Relaxed structures from a DFT study of Zn on Al's site at the Al core of the 30° Shockley partial in AlSb (F-43m)

They can include metastable forms and reference structures, such as a clean host or a free molecule. Learned potentials proposed many of the starting structures, and made any amorphous part.

The defect in the dipole's cell (Al287Sb288Zn, net moment 1 μB), relaxed in r2SCAN:
576
Lattice="23.3494 -21.4254 1.0394 22.1577 21.4254 -0.9375 0 0 17.4789" pbc="T T T"
Sb 13.61 10.26 -0.405
Al 31.294 11.135 -0.327
Al 16.15 11.15 -0.269
Sb 18.729 6.689 -0.215
Sb 26.31 6.667 -0.179
Al 21.26 7.567 -0.179
Al 28.825 7.551 -0.235
Sb 21.228 10.242 -0.195
Sb 28.79 10.224 -0.241
Al 23.754 11.124 -0.188
Sb 16.173 13.833 -0.246
Sb 23.754 13.8 -0.15
Al 18.713 14.71 -0.165
Al 26.272 14.688 -0.181
Al 18.801 4.016 -0.14
Al 26.386 3.994 -0.117
Sb 18.784 17.388 -0.07
Sb 26.3 17.364 -0.098
Al 24.001 0.433 0.04
Al 16.573 0.46 0.047
Al 21.322 18.282 -0.042
Sb 14.118 -0.487 0.136
Al 14.142 -3.169 0.3
Al 29.268 -3.124 0.25
Sb 34.47 -3.898 0.398
Al 11.685 -6.87 0.502
Al 34.424 -6.583 0.508
Sb 11.712 -4.24 0.508
Sb 9.136 -7.635 0.643
Al 6.644 -3.151 0.772
Zn 36.991 -3.086 0.876
Sb 6.699 -0.457 0.932
Al 4.25 0.488 1.044
Sb 44.899 -0.461 1.165
Al 42.396 0.445 1.237
Sb 4.611 3.144 1.32
Sb 37.211 -0.455 1.422
Al 7.179 4.016 1.394
Sb 7.24 6.695 1.494
Al 37.579 4.073 1.625
Sb 37.622 6.737 1.666
Al 9.791 7.557 1.699
Sb 12.441 3.077 1.825
Sb 35.078 3.24 1.813
Al 32.587 7.612 1.81
Sb 32.568 10.274 1.834
Al 12.343 11.194 1.753
Sb 14.911 6.689 1.864
Sb 30.094 6.674 1.941
Sb 17.427 10.257 1.927
Sb 10.438 -0.67 1.998
Al 14.968 4.011 1.951
Al 30.161 3.997 2.008
Sb 22.526 6.673 2.014
Al 17.447 7.578 1.955
Al 25.048 7.556 2.006
Sb 25.013 10.23 1.993
Al 19.961 11.137 1.986
Al 27.531 11.112 1.952
Sb 19.975 13.815 2.022
Sb 27.521 13.784 1.985
Al 22.504 14.701 2.044
Sb 32.754 -0.458 2.125
Sb 20.076 3.117 2.067
Sb 27.654 3.104 2.071
Al 22.6 4 2.08
Sb 22.56 17.378 2.137
Al 25.083 18.282 2.114
Sb 25.302 -0.459 2.219
Al 20.238 0.448 2.244
Al 27.815 0.431 2.181
Sb 17.73 -0.448 2.292
Al 12.822 0.45 2.253
Sb 20.403 -18.299 2.401
Al 22.921 -17.39 2.36
Sb 22.993 -14.714 2.444
Al 22.989 -6.688 2.449
Sb 22.926 -4.015 2.375
Al 17.877 -3.122 2.404
Al 25.448 -3.13 2.379
Al 17.974 -13.807 2.511
Al 25.521 -13.822 2.453
Sb 17.977 -11.136 2.537
Sb 25.545 -11.146 2.483
Al 28.078 -10.259 2.528
Al 20.494 -10.248 2.486
Sb 20.469 -7.575 2.467
Sb 28.069 -7.582 2.498
Sb 15.376 -4.032 2.5
Sb 30.557 -4.011 2.479
Al 33.092 -3.094 2.501
Al 15.42 -6.708 2.552
Al 30.603 -6.687 2.574
Al 10.4 -3.285 2.62
Al 35.077 0.696 2.639
Sb 33.168 -11.172 2.685
Al 12.935 -10.294 2.679
Sb 12.921 -7.63 2.712
Sb 35.714 -7.534 2.721
Al 7.874 -6.758 2.842
Sb 7.887 -4.094 2.905
Al 38.258 -6.652 2.962
Sb 38.316 -3.972 3.04
Al 8.163 0.459 3.002
Al 40.866 -3.146 3.168
Sb 3.081 -0.46 3.237
Al 0.588 0.46 3.3
Sb 41.151 -0.471 3.406
Al 38.653 0.422 3.515
Sb 8.503 3.085 3.562
Sb 38.81 3.118 3.77
Al 11.079 3.917 3.942
Sb 11.076 6.621 3.914
Al 36.367 7.605 3.869
Al 33.873 4.164 4.01
Sb 33.832 6.807 4
Al 13.609 7.564 4.024
Sb 13.61 10.259 3.963
Al 31.309 11.135 4.039
Al 28.834 7.564 4.13
Sb 28.797 10.236 4.126
Al 16.148 11.151 4.099
Sb 16.167 13.838 4.121
Sb 16.255 3.116 4.176
Sb 31.427 3.1 4.179
Al 18.791 4.005 4.232
Al 26.388 3.995 4.249
Sb 18.723 6.681 4.155
Sb 26.319 6.67 4.188
Al 21.255 7.564 4.191
Sb 21.23 10.24 4.172
Al 23.756 11.127 4.181
Sb 23.766 13.805 4.216
Al 18.709 14.708 4.209
Al 26.288 14.696 4.187
Al 31.524 0.402 4.329
Sb 23.875 3.108 4.274
Sb 18.778 17.385 4.315
Sb 26.343 17.377 4.267
Al 21.311 18.283 4.336
Sb 21.536 -0.453 4.416
Sb 29.02 -0.463 4.412
Al 24.041 0.437 4.396
Al 16.408 0.452 4.444
Sb 24.167 -18.288 4.539
Al 19.152 -17.392 4.602
Al 26.703 -17.383 4.552
Sb 26.782 -14.707 4.641
Al 21.735 -13.819 4.637
Sb 24.256 -7.579 4.643
Sb 19.148 -4.018 4.585
Sb 26.725 -4.023 4.589
Al 21.659 -3.124 4.551
Al 29.252 -3.127 4.628
Sb 13.879 -0.468 4.563
Sb 19.218 -14.714 4.681
Al 29.322 -13.82 4.708
Sb 21.751 -11.142 4.669
Sb 29.36 -11.138 4.727
Al 16.72 -10.257 4.734
Al 24.275 -10.254 4.664
Sb 16.697 -7.587 4.721
Al 19.208 -6.691 4.654
Al 26.786 -6.697 4.669
Al 14.098 -3.139 4.674
Sb 14.214 -11.163 4.832
Al 31.901 -10.245 4.844
Sb 31.918 -7.552 4.784
Sb 34.487 -3.899 4.765
Al 11.626 -6.699 4.879
Al 34.454 -6.602 4.877
Sb 11.591 -4.001 4.892
Sb 9.13 -7.621 5.012
Al 6.71 -3.156 5.136
Al 37.08 -3.103 5.238
Sb 6.976 -0.473 5.242
Al 35.114 0.71 5.255
Al 4.447 0.457 5.375
Sb 44.823 -0.459 5.562
Al 42.324 0.454 5.642
Sb 37.436 -0.474 5.729
Sb 4.641 3.129 5.679
Al 7.197 4.006 5.743
Sb 7.25 6.688 5.851
Al 37.605 4.086 5.97
Sb 37.63 6.746 6.037
Sb 35.118 3.23 6.146
Al 9.797 7.554 6.062
Al 12.344 11.183 6.124
Sb 12.4 3.05 6.217
Sb 14.898 6.67 6.238
Al 32.582 7.62 6.212
Sb 32.566 10.28 6.217
Al 14.946 3.986 6.329
Al 30.151 4.003 6.345
Sb 30.089 6.679 6.31
Al 17.437 7.565 6.323
Sb 17.424 10.246 6.292
Al 27.531 11.108 6.322
Sb 20.082 3.117 6.433
Sb 27.646 3.106 6.441
Al 22.604 4 6.448
Sb 22.529 6.673 6.381
Al 25.051 7.554 6.372
Sb 25.012 10.228 6.361
Al 19.96 11.128 6.353
Sb 19.98 13.806 6.387
Sb 27.516 13.778 6.361
Al 22.509 14.698 6.408
Sb 32.955 -0.397 6.479
Sb 22.572 17.376 6.497
Al 25.095 18.287 6.469
Sb 17.76 -0.454 6.593
Sb 25.271 -0.462 6.611
Al 20.26 0.448 6.575
Al 27.773 0.432 6.583
Al 22.912 -17.386 6.734
Sb 20.389 -18.293 6.777
Sb 22.989 -14.71 6.816
Al 25.516 -13.812 6.825
Sb 20.467 -7.573 6.844
Al 22.987 -6.689 6.823
Sb 15.378 -4.038 6.84
Sb 22.922 -4.016 6.752
Sb 30.59 -3.989 6.84
Al 17.878 -3.126 6.758
Al 25.443 -3.132 6.755
Al 12.666 0.431 6.805
Al 17.98 -13.801 6.88
Sb 17.979 -11.131 6.912
Sb 25.548 -11.136 6.852
Al 20.495 -10.246 6.86
Al 28.083 -10.249 6.901
Sb 28.082 -7.57 6.867
Al 15.425 -6.713 6.907
Al 30.619 -6.671 6.943
Al 33.127 -3.049 6.878
Al 12.935 -10.296 7.016
Sb 12.924 -7.634 7.007
Sb 33.168 -11.175 7.053
Sb 35.711 -7.546 7.104
Al 7.869 -6.77 7.221
Al 10.375 -3.281 7.195
Al 38.258 -6.689 7.349
Sb 7.865 -4.108 7.311
Sb 38.307 -4.006 7.466
Al 40.866 -3.132 7.547
Sb 3.127 -0.453 7.529
Al 0.629 0.462 7.618
Al 8.003 0.487 7.558
Sb 10.37 -0.663 7.809
Sb 41.06 -0.454 7.825
Al 38.551 0.473 7.977
Sb 8.464 3.115 7.953
Sb 38.788 3.148 8.149
Al 36.362 7.614 8.239
Al 11.056 3.931 8.324
Sb 11.066 6.63 8.287
Sb 13.611 10.255 8.334
Al 33.869 4.052 8.359
Sb 33.854 6.724 8.362
Al 13.605 7.561 8.396
Al 31.295 11.134 8.412
Sb 16.276 3.117 8.543
Sb 31.392 3.13 8.539
Sb 18.73 6.687 8.522
Al 28.826 7.551 8.504
Sb 21.229 10.24 8.542
Sb 28.79 10.223 8.498
Al 16.153 11.136 8.469
Sb 16.182 13.817 8.494
Al 31.608 0.467 8.624
Sb 23.871 3.106 8.647
Al 18.801 4.015 8.597
Al 26.387 3.995 8.622
Sb 26.31 6.668 8.56
Al 21.26 7.566 8.559
Al 23.755 11.123 8.55
Sb 23.756 13.799 8.588
Al 18.721 14.701 8.574
Al 26.274 14.688 8.557
Sb 26.302 17.364 8.641
Sb 29.098 -0.453 8.748
Sb 18.794 17.378 8.672
Al 21.331 18.283 8.699
Sb 21.488 -0.451 8.798
Al 24 0.434 8.779
Al 16.573 0.46 8.786
Sb 24.178 -18.288 8.9
Al 26.714 -17.385 8.908
Al 21.643 -3.122 8.922
Sb 14.118 -0.487 8.875
Al 19.146 -17.392 8.981
Sb 26.787 -14.71 9.001
Al 21.733 -13.819 9.01
Sb 21.755 -11.142 9.039
Al 24.279 -10.252 9.035
Sb 24.264 -7.576 9.012
Al 19.194 -6.688 9.026
Al 26.794 -6.69 9.037
Sb 19.13 -4.013 8.957
Sb 26.741 -4.014 8.954
Al 14.141 -3.17 9.04
Al 29.272 -3.12 8.99
Sb 19.215 -14.714 9.053
Al 29.328 -13.831 9.071
Sb 29.361 -11.147 9.094
Al 16.707 -10.255 9.105
Sb 16.679 -7.582 9.095
Sb 14.191 -11.14 9.204
Al 31.9 -10.252 9.214
Sb 31.912 -7.558 9.157
Al 11.685 -6.871 9.242
Sb 11.712 -4.24 9.248
Sb 34.461 -3.908 9.152
Al 34.446 -6.612 9.258
Sb 9.136 -7.636 9.382
Al 6.646 -3.151 9.511
Al 37.024 -3.071 9.646
Sb 6.698 -0.457 9.672
Al 4.25 0.488 9.785
Sb 44.902 -0.461 9.906
Al 42.402 0.448 9.977
Sb 37.203 -0.413 10.125
Sb 4.611 3.144 10.06
Al 7.178 4.015 10.133
Sb 7.239 6.694 10.234
Al 37.579 4.073 10.367
Sb 37.622 6.736 10.405
Al 9.79 7.553 10.439
Al 12.344 11.177 10.496
Sb 12.44 3.075 10.564
Sb 35.074 3.247 10.558
Sb 14.91 6.686 10.604
Al 32.587 7.613 10.551
Sb 32.568 10.275 10.575
Sb 10.438 -0.67 10.737
Al 14.968 4.009 10.69
Al 30.16 3.998 10.748
Sb 30.094 6.675 10.681
Al 17.448 7.571 10.694
Al 25.048 7.556 10.745
Sb 17.43 10.247 10.666
Sb 25.012 10.23 10.732
Al 19.963 11.132 10.725
Al 27.531 11.112 10.691
Sb 27.521 13.784 10.725
Sb 20.075 3.118 10.806
Sb 27.653 3.105 10.81
Al 22.599 4 10.82
Sb 22.525 6.674 10.754
Sb 19.979 13.809 10.763
Al 22.507 14.698 10.783
Sb 32.744 -0.457 10.867
Al 27.812 0.432 10.922
Sb 22.565 17.375 10.877
Al 25.087 18.282 10.853
Sb 25.3 -0.459 10.958
Sb 17.73 -0.448 11.031
Al 12.822 0.449 10.992
Al 20.238 0.449 10.983
Sb 20.403 -18.297 11.141
Al 22.922 -17.389 11.1
Sb 22.925 -4.014 11.113
Al 17.876 -3.121 11.144
Al 25.447 -3.13 11.117
Sb 22.993 -14.714 11.184
Al 25.521 -13.822 11.192
Sb 25.546 -11.145 11.222
Al 20.493 -10.248 11.225
Sb 20.468 -7.575 11.206
Sb 28.071 -7.581 11.237
Al 22.989 -6.688 11.187
Sb 15.376 -4.032 11.24
Sb 30.564 -4.011 11.217
Al 17.973 -13.807 11.251
Sb 17.977 -11.136 11.277
Al 28.079 -10.258 11.268
Al 15.419 -6.707 11.292
Al 30.606 -6.688 11.318
Al 33.095 -3.083 11.277
Sb 33.166 -11.176 11.426
Al 12.935 -10.293 11.42
Al 10.4 -3.285 11.359
Al 35.061 0.707 11.373
Sb 12.921 -7.629 11.453
Sb 35.715 -7.552 11.475
Al 7.874 -6.759 11.581
Sb 7.887 -4.094 11.645
Al 38.266 -6.7 11.71
Al 8.163 0.459 11.741
Sb 38.323 -4.021 11.805
Al 40.886 -3.149 11.906
Sb 3.082 -0.461 11.977
Al 0.588 0.459 12.043
Sb 41.156 -0.478 12.144
Al 38.658 0.39 12.268
Sb 8.502 3.084 12.301
Sb 38.805 3.093 12.502
Al 36.367 7.602 12.61
Al 11.079 3.915 12.682
Sb 11.075 6.618 12.654
Sb 33.83 6.808 12.743
Sb 13.61 10.253 12.707
Al 33.869 4.167 12.753
Al 13.609 7.559 12.766
Al 16.151 11.138 12.839
Al 31.308 11.135 12.779
Sb 16.255 3.116 12.917
Sb 31.425 3.1 12.921
Sb 18.723 6.681 12.896
Sb 26.319 6.671 12.928
Al 21.254 7.564 12.932
Al 28.833 7.565 12.87
Sb 21.229 10.24 12.913
Sb 28.796 10.237 12.866
Al 23.756 11.127 12.921
Sb 16.174 13.818 12.867
Al 18.711 14.701 12.949
Al 26.288 14.696 12.927
Sb 23.875 3.109 13.014
Al 18.791 4.005 12.973
Al 26.388 3.996 12.989
Sb 23.766 13.804 12.957
Sb 26.343 17.376 13.008
Al 24.04 0.438 13.136
Al 31.52 0.402 13.077
Sb 18.778 17.377 13.054
Al 21.31 18.279 13.073
Sb 21.535 -0.452 13.156
Sb 29.017 -0.465 13.151
Al 16.407 0.452 13.184
Sb 24.166 -18.289 13.28
Al 19.146 -17.402 13.343
Al 26.702 -17.384 13.292
Sb 19.148 -4.018 13.325
Sb 26.722 -4.025 13.324
Al 21.659 -3.124 13.29
Sb 13.878 -0.468 13.302
Sb 19.214 -14.722 13.419
Sb 26.781 -14.708 13.381
Al 21.731 -13.823 13.377
Al 29.321 -13.821 13.448
Sb 21.749 -11.146 13.407
Al 24.273 -10.256 13.403
Sb 24.255 -7.581 13.381
Al 19.208 -6.691 13.393
Al 26.784 -6.698 13.408
Al 14.098 -3.139 13.414
Al 29.248 -3.128 13.365
Sb 29.359 -11.14 13.467
Al 16.719 -10.258 13.473
Sb 16.696 -7.587 13.461
Sb 31.915 -7.555 13.527
Sb 34.48 -3.906 13.525
Sb 14.215 -11.166 13.573
Al 31.9 -10.248 13.586
Al 11.625 -6.698 13.619
Al 34.452 -6.61 13.629
Sb 11.591 -4 13.632
Sb 9.13 -7.621 13.752
Al 6.71 -3.157 13.876
Al 37.075 -3.123 14.009
Sb 6.977 -0.473 13.982
Al 35.108 0.697 13.997
Al 4.447 0.456 14.115
Sb 44.822 -0.463 14.302
Al 42.322 0.445 14.388
Sb 4.64 3.128 14.419
Sb 37.43 -0.489 14.479
Al 7.197 4.006 14.483
Sb 7.25 6.687 14.591
Al 37.604 4.066 14.704
Sb 37.631 6.731 14.776
Al 9.796 7.554 14.801
Sb 35.115 3.219 14.884
Al 12.342 11.188 14.865
Sb 12.4 3.051 14.957
Sb 14.898 6.67 14.979
Sb 30.088 6.68 15.05
Al 32.58 7.622 14.953
Sb 17.424 10.246 15.037
Sb 32.566 10.282 14.957
Al 14.946 3.986 15.07
Al 30.149 4.004 15.086
Sb 22.528 6.673 15.122
Al 17.437 7.566 15.066
Al 25.05 7.555 15.112
Sb 25.011 10.228 15.102
Al 19.959 11.13 15.095
Al 27.53 11.108 15.062
Sb 19.978 13.807 15.13
Sb 27.515 13.779 15.101
Al 22.506 14.698 15.149
Sb 32.951 -0.414 15.217
Sb 20.082 3.117 15.174
Sb 27.645 3.104 15.18
Al 22.604 4 15.188
Sb 22.569 17.375 15.237
Al 25.092 18.286 15.209
Sb 17.76 -0.454 15.333
Al 20.26 0.448 15.315
Al 27.773 0.431 15.325
Sb 25.271 -0.463 15.351
Sb 20.386 -18.299 15.516
Al 22.908 -17.389 15.474
Sb 22.921 -4.017 15.49
Al 17.878 -3.126 15.498
Al 25.442 -3.133 15.493
Al 12.666 0.431 15.545
Sb 22.986 -14.713 15.555
Al 17.978 -13.807 15.618
Al 25.513 -13.815 15.564
Sb 25.545 -11.139 15.591
Al 28.079 -10.252 15.64
Al 20.494 -10.249 15.598
Sb 20.466 -7.576 15.583
Sb 28.075 -7.574 15.606
Al 15.425 -6.713 15.646
Al 22.986 -6.69 15.562
Sb 15.379 -4.038 15.58
Sb 30.574 -3.993 15.573
Al 33.113 -3.071 15.649
Sb 17.978 -11.136 15.651
Sb 12.924 -7.634 15.747
Al 30.611 -6.674 15.685
Sb 33.168 -11.176 15.794
Al 12.935 -10.297 15.755
Sb 35.712 -7.544 15.851
Al 10.374 -3.28 15.935
Al 7.868 -6.769 15.961
Al 38.26 -6.669 16.076
Sb 7.864 -4.108 16.052
Sb 38.288 -4.006 16.231
Al 40.835 -3.151 16.276
Sb 3.127 -0.454 16.269
Al 8.003 0.488 16.297
Al 0.628 0.459 16.357
Sb 10.371 -0.662 16.549
Sb 41.051 -0.466 16.565
Sb 8.464 3.116 16.693
Al 38.538 0.45 16.753
Sb 38.786 3.136 16.891
Sb 11.066 6.631 17.027
Al 36.363 7.609 16.975
Al 11.056 3.932 17.064
Al 33.868 4.048 17.095
Sb 33.854 6.721 17.1
Al 13.604 7.566 17.135
Sb 16.276 3.117 17.283
Sb 31.391 3.128 17.278
Al 31.614 0.464 17.365
Sb 23.871 3.105 17.387
Sb 21.488 -0.452 17.537
Sb 29.102 -0.455 17.487
Sb 24.176 -18.29 17.639
Al 26.712 -17.387 17.647
Al 19.142 -17.397 17.72
Sb 26.785 -14.712 17.74
Al 21.732 -13.821 17.749
Sb 19.13 -4.014 17.697
Sb 26.736 -4.016 17.693
Al 21.645 -3.123 17.662
Sb 19.214 -14.717 17.792
Al 29.326 -13.834 17.81
Sb 29.357 -11.151 17.833
Sb 21.753 -11.144 17.778
Al 16.707 -10.257 17.843
Al 24.277 -10.253 17.775
Sb 16.679 -7.583 17.834
Sb 24.262 -7.578 17.751
Al 19.194 -6.689 17.765
Al 26.791 -6.691 17.777
Sb 14.192 -11.144 17.941
Sb 31.904 -7.565 17.894
Al 31.894 -10.254 17.953
